HSE06 run on zircon-type hafnium orthosilicate, Y–vacancy complex (Y_Hf–V_O), charge 0, spin 1/2, about Cs symmetry, nucleus: Hf with 7 O at 2.06 to 2.24 Å, 3.14 Å from the atom with the most spin (remark: this charge is never the stable one; the isotropic part lacks core polarization) finished: ¹⁷⁷Hf A-tensor eigenvalue of smallest magnitude = -1.30 MHz, hafnium-177 hyperfine interaction tensor eigenvalue with the middle absolute value = -7.06 MHz, principal component of A(¹⁷⁷Hf) with the largest absolute value = -7.31 MHz
HSE06 run on m-hafnium dioxide, Nb-for-Hf substitution (Nb_Hf), charge 0, spin 1/2, about C1 symmetry, nucleus: Hf with 7 O at 2.05 to 2.24 Å, 3.4 Å from the atom with the most spin (remark: hardly checked against measurements for such a metal; the isotropic part lacks core polarization) finished: ¹⁷⁷Hf A-tensor eigenvalue of smallest magnitude = 5.44 MHz, hafnium-177 hyperfine interaction tensor eigenvalue with the middle absolute value = 6.16 MHz, principal component of A(¹⁷⁷Hf) with the largest absolute value = 7.32 MHz
HSE06 run on hafnium zirconate [Pc], La–Ta complex (La_Zr–Ta_Hf), polar orthorhombic phase, Hf and Zr in alternate (001) planes, charge +1, spin 1/2, about C1 symmetry, nucleus: Hf with 7 O at 2.02 to 2.28 Å, 4.02 Å from the atom with the most spin (remark: a lower, rearranged state exists; the isotropic part lacks core polarization) finished: ¹⁷⁷Hf A-tensor eigenvalue of smallest magnitude = 9.63 MHz, hafnium-177 hyperfine interaction tensor eigenvalue with the middle absolute value = 9.86 MHz, principal component of A(¹⁷⁷Hf) with the largest absolute value = 25.0 MHz